DFT results

- Ti$_{2}$Co$_{2}$Cu$_{2}$GaAl (P$\bar{4}$m2), neutral missing Ti atom (site 2 of 2), supercell size: 32 atoms: r2SCAN+SOC mean density of states in a window of roughly ±0.4 eV centred on E$_{F}$ 0.720 states/eV per atom
- Nb3S4 (P63/m), Fe substituting for Nb, 16.7% Fe: LDA mean density of states in a window of roughly ±0.4 eV centred on E$_{F}$ 0.472 states/eV per atom, DOS spin polarization near E$_{F}$ -1.68 %, M$_{tot}$ per cell 2.199 μB, max. atomic spin moment m$_{s}$ 2.367 μB